Simulation summary

HISS+SOC run on TaMoAs2 [P-3m1], (10-10) surface, 5.7 Å film finished: density of states N(E) averaged over approximately EF ± 0.2 eV = 0.563 states/eV per atom
LDA run on W2Se3Te [P2/m], sheet, 1 layer (remark: doubtful) finished: conduction band minimum below the vacuum level = 4.05 eV
r2SCAN run on VSnS2Se2 [Pm], 2D sheet, 2 monolayers (remark: doubtful) finished: workfunction = 5.99 eV
r²SCANh run on Cs2MgH4 [I4/mmm], neutral v_H defect (6-fold site), 63-atom supercell finished: calculated largest eigenvalue gap in the neighborhood of the Fermi level = 2.374 eV, calculated E_gap (HOMO-LUMO) = 1.293 eV, total spin moment ms of the cell = 1 μ_B, largest atomic spin magnetic moment = 0.023 μ_B
HSE06 run on Al6As5Sb [P-4m2], Sn_Al defect (site 3 of 3), 1/12 substitution finished: ΔE_sub = 1.83 eV
optB88-vdW run on TiAg2Al9 [P4/mmm] finished: density of states N(E) averaged over approximately EF ± 0.4 eV = 0.413 states/eV per atom
PBEsol+DMFT run on Ti4VIr3 [I4/mmm], (100) facet, slab thickness = 4.3 Å finished: maximum PM-phase persistent d-shell moment = 2.655 μ_B, largest instantaneous d-shell moment m_inst = 3.030 μ_B
HSE06 run on scheelite hafnium germanate, Co_Ge defect, 1/8 substitution finished: calculated largest eigenvalue gap in the neighborhood of the Fermi level = 2.271 eV, calculated E_gap (HOMO-LUMO) = 2.093 eV, total spin moment ms of the cell = 5 μ_B, largest atomic spin magnetic moment = 3.277 μ_B
r2SCAN run on Ni3In [P6_3/mmc], Ag_In defect, 1/6 substitution (remark: doubtful) finished: total spin moment ms of the cell = 6.183 μ_B
LDA run on HfTiPt2Se8, Ga_Pt defect (site 1 of 2) in a sheet, 1/4 substitution finished: workfunction = 5.73 eV
PBEsol run on La2GaAl5 [Amm2], (010) surface, 9.9 Å film finished: workfunction = 3.54 eV
r²SCAN+D3(BJ) run on In3Ga5Se6S2 [Pm], Si_Ga defect (site 4 of 5), 1/10 substitution (remark: doubtful) finished: total spin moment ms of the cell = 0.111 μ_B, largest atomic spin magnetic moment = 0.018 μ_B
rVV10 run on MgGeF4 [P1] (remark: doubtful) finished: average electron effective mass = 1.79 m_0
PBEsol run on UCoAl [P-62m], (10-10) facet, slab thickness = 5.6 Å (remark: doubtful) finished: net magnetic moment μ = 0.60 μB/atom
PBEsol run on LaRh2GaGe [I4mm], Si substituting for Ga, 1 in 5 finished: ΔE_sub = -0.78 eV
PBEsol run on Mg2Zn2Se3Te [Cm] finished: average electron effective mass = 0.14 m_0
PET-OMat-S (machine-learned potential) run on UFe2Si2 [I4/mmm] finished: mean atomic volume = 14.4 Å³/atom
optB88-vdW run on NbSn2S4Se2 [C2/m], neutral v_Se defect, 27-atom supercell finished: density of states N(E) averaged over approximately EF ± 0.4 eV = 0.310 states/eV per atom
r2SCAN run on SnGe7Si4 [Pm], neutral v_Ge defect (site 2 of 7), 24-atom supercell (remark: doubtful: a label or description may not fit the structure that was computed) finished: mean radial displacement of the defect's first coordination shell (positive outward) = -0.585 Å, maximum host-atom displacement = 1.987 Å
PBEsol run on Ru3Ni [P-6m2], (11-20) facet, slab thickness = 8.0 Å finished: workfunction = 4.56 eV
LDA run on CaAuCuGe2 [I-4m2], (100) facet, slab thickness = 6.3 Å (remark: doubtful: it includes the strain energy of another functional's geometry) finished: specific surface energy = 1.28 J/m2
r2SCAN run on In3Se2S2 [R3m], neutral v_In defect (site 2 of 4), 28-atom supercell finished: density of states N(E) averaged over approximately EF ± 0.4 eV = 0.151 states/eV per atom
BEEF-vdW run on Ba2Cu3O5 [Immm] (remark: doubtful: it includes the strain energy of another functional's geometry) finished: ΔHf = -1.45 eV/atom
r2SCAN run on AgAlSe2 (silver aluminium selenide) [R-3m], (10-10) facet, slab thickness = 6.4 Å finished: specific surface energy = 0.24 J/m2
r2SCAN run on In4AlAsSb4 [P1], Sn_In defect (site 4 of 4), 1/12 substitution (remark: doubtful) finished: ΔE_sub = 0.96 eV
PBEsol run on TiMoCo6Al4 [I4/mmm] finished: ΔHf = -0.47 eV/atom
HSE06+D3(BJ) run on matlockite-type bismuth oxide bromide, neutral v_Br defect, 24-atom supercell (remark: doubtful) finished: total spin moment ms of the cell = 0.250 μ_B, largest atomic spin magnetic moment = 0.016 μ_B
AM05 run on CdZnTe2 [P3m1], neutral Zn_i defect, 36-atom supercell, referenced to the pure elements (remark: doubtful: it includes the strain energy of another functional's geometry) finished: energy of formation = 1.54 eV
HSE06 run on CuHgSI [Pna21], (010) surface, 8.3 Å film finished: specific surface energy = 0.22 J/m2
PBEsol run on Na2LaSbS4 [P2/m] finished: aggregate shear-wave velocity VS = 2.568 km/s, θD^el = 296.0 K
HSE06 run on Pb2SeTe [Pmn2_1], (110) facet, slab thickness = 12.6 Å finished: average nearest-neighbour interatomic distance = 2.960 Å, extent of the slab's atomic coordinates along the surface normal = 12.19 Å, shortest interatomic contact = 2.738 Å
PBEsol run on Nb2VCN2 [P3m1], neutral N_i defect, 48-atom supercell, referenced to the pure elements finished: energy of formation = 3.06 eV